DFT results

Our DFT code (LDA, charged gate) predicts that the CN–Si3–Br layer stretched by 2% and carrying 2.5×10¹³ excess electrons per cm² has a Stark shift of the band gap of -51 meV.
Quantum ESPRESSO (PBE, charged gate) gives H|Si3|CH3 at −3% strain with 16.5×10¹² holes per cm² a Stark shift of the band gap of -26 meV.
VASP (PBE, rigid bands) gives H|Si1Ge1|Cl at −1.5% strain with 20×10¹² electrons per cm² a Stark shift of the band gap of -76 meV and a capacitive equivalent thickness of 1.66 nm.